Simulation summary

SrSnF6 (R-3m) was studied in hybrid DFT (HSE06), where its median optical transition energy equals 16.19 eV. Within DFT (r2SCAN), CsHg₂TlSe₄ (I222) is found to have a median optical transition energy of 4.450 eV. Within HSE06+D3, SeO₂ (Pmc2₁) is found to have a median optical transition energy of 9.161 eV. IrRh₃P₈ (P1) was studied in evGW0@r2SCAN, where its median optical transition energy equals 4.380 eV. Ir₂BiSbSe₂ (P2₁) was studied in TASK, where its median optical transition energy equals 3.668 eV. Within TPSSh, Sb₄SiSe₈ (F4̄3m) is found to have a median optical transition energy of 3.714 eV. Within DFT (r2SCAN), Bi₄YIn₃O₁₂ (P1) is found to have a median optical transition energy of 6.602 eV and an alloy formation enthalpy from the Pna21 parent compounds BiInO₃ and BiYO₃ of 3.414 meV/atom. Cs₂LiSb (Cmcm) was studied in PBE0, where its median optical transition energy equals 4.006 eV. beta-cristobalite SiO2 (I-42d) was studied in HSE06+BSE, where its median optical transition energy equals 11.40 eV. Within B3PW91, Ge8Se2TeS5 (Cm) (remark: doubtful) is found to have a median optical transition energy of 2.844 eV. Within DFT (PBEsol), Na₃AsS₄ (Pmn2₁) is found to have a median optical transition energy of 6.278 eV. InGa₃S₆ (P1) was studied in HSE03, where its median optical transition energy equals 6.787 eV. Within vdW-DF2, Mg₄Se₃O (Pm3̄m) is found to have a median optical transition energy of 5.835 eV. Within mBJ, AlGaGe2S6 (P312) is found to have a median optical transition energy of 6.578 eV. CuGaTeS (Cc) was studied in DFT (PBEsol), where its median optical transition energy equals 3.547 eV and its alloy formation enthalpy from the I4̄2d parent compounds CuGaTe₂ and CuGaS₂ equals 32.91 meV/atom. Tl2InWO3F3 (R3) was studied in DFT (r2SCAN), where its median optical transition energy equals 6.344 eV.